Sr2VO3(PO4) in Cm, no. 8 by r2SCAN shifted to the HSE06 gap → refractive index at 589 nm (at 24° from a) 1.74, refractive index at 589 nm (at 35° from c) 1.78, refractive index at 589 nm (along b) 1.79
RbTi2Cl7 in P21/m, no. 11 by r2SCAN+U+rVV10 → Neel temperature 3.4 K, mean field temperature 69 K, Curie Weiss temperature -58 K, magnon bandwidth 21 meV, fastest magnon speed 8.3 km/s, slowest magnon speed 0.82 km/s
YSc4Rh2 in P21/m by r²SCAN → electrons per atom (filled shells, Y 4d) 2.0, band centre from the Fermi level (filled shells, Y 4d) -1.87 eV, electrons per atom (filled shells, Sc 3d) 1.8, band centre from the Fermi level (filled shells, Sc 3d) -1.73 eV, electrons per atom (filled shells, Rh 4d) 8.4, band centre from the Fermi level (filled shells, Rh 4d) -2.93 eV
Pd4Ag3Bi in I4/mmm, no. 139 by r²SCAN → colour CIELAB (L*) 80, colour CIELAB (a*) 2, colour CIELAB (b*) 1, colour CIELAB (C*) 2
Zr3Ir2Pd in Cmmm by r²SCAN → wavelength (dip in reflectance) 430 nm, reflectance (dip in reflectance) 37 %
Co5Ni4 in I4/mmm, no. 139 by r²SCAN → elastic constant (C11) 412 GPa, elastic constant (C12) 79.2 GPa, elastic constant (C13) 182 GPa, elastic constant (C33) 300 GPa, elastic constant (C44) 154 GPa, elastic constant (C66) 42.6 GPa
NbAtCl3 in Immm, no. 71 by r2SCAN+rVV10 → energy above hull 26 meV/atom, density 4.67 g/cm³, formation energy with spin-orbit coupling -1.264 eV/atom
Ba4PtAg2 in C2/m, no. 12 by r²SCAN → mean Bader charge (Ba) 0.95 e, mean Bader charge (Pt) -1.78 e, mean Bader charge (Ag) -1.02 e